Simulation summary

compound & space group & method & remark & formation energy [eV per atom] \\
\hline
AlGa$_{3}$AsSb$_{3}$ & Cm & r2SCAN+SOC & doubtful: it includes the strain energy of another functional's geometry & -0.3 \\
palladium nickel germanide (PdNiGe$_{2}$) & Pmc2$_{1}$ & r2SCAN meta-GGA & - & -0.3 \\
AcCuTeO6 & P312 & mBEEF & doubtful: it includes the strain energy of another functional's geometry & -1.9 \\
Ag$_{5}$Al intermetallic & P$\bar{6}$2m & rev-vdW-DF2 & doubtful: it includes the strain energy of another functional's geometry & 0.0 \\